formula	symmetry	case	method	calculated optical energy gap [eV]	measured
rhombohedral B4C	R-3m	structure relaxed at the r²SCAN level	r²SCAN with independent particles and HSE06's gap, where absorption reaches 1 per μm	2.74	band gap = 2.09 eV (boron carbide, exact stoichiometry not stated; later revised value)